At the r2SCAN with spin–orbit coupling level, starkeyite (MgSO₄·4H₂O) shows a valence-band spin splitting Δ_v of 0.00 meV, a linear-in-k valence-band spin-splitting parameter of 0.00 eV Å, a spin splitting Δ_CB of 0.00 meV and a spin-splitting parameter α of the conduction band of 0.00 eV Å.

According to r2SCAN with spin–orbit coupling, Na₂OHF [No. 11] has a valence-band spin splitting Δ_v of 0.00 meV, a linear-in-k valence-band spin-splitting parameter of 0.00 eV Å, a spin splitting Δ_CB of 0.00 meV and a spin-splitting parameter α of the conduction band of 0.00 eV Å.